Within r2SCAN, Li3YV4O12 in P1 is found to have a magnetic moment of 0.1 μB per atom.